compound; space group; experiment; theory; formation energy [eV per atom]
CaCd4Mg; C2/m; -; r²SCAN; -0.23
AgIn2La8; Immm; -; r²SCAN; -0.28
Au13Cu2; P-1; -; r²SCAN; -0.01
Ca2Cu2US5; C2/m; -; r²SCAN; -1.60
MnSbSe2Cl; C2/m; -; r²SCAN+rVV10; -0.82
HgMnO4Pb; Imma; -; r²SCAN+U; -1.18
F3Ti; C2/c; F3Ti (R-3c): formation enthalpy = -1436.2 kJ/mol (298 K); r²SCAN+U; -3.68
C8H10BrNO; P-1; -; r²SCAN+rVV10; -0.23
C10H12N2O10S2Zn; P21/c; -; r²SCAN+rVV10; -0.65
B2 MgTl; -; formation enthalpy = -12 kcal/mol (298 K); r²SCAN; -0.03
HLi2O2V; P-3m1; -; r²SCAN; -1.85
AlCa2Pt2; Immm; -; r²SCAN; -1.07
Ca8In2Al; Immm; -; r²SCAN; -0.30
LaRb3Sc2Te6; C2/m; -; r²SCAN+rVV10; -1.55
K2Ce2Se5; Cmce; -; r²SCAN+rVV10; -1.76
GaNi2Rh; P4/mmm; -; r²SCAN; -0.30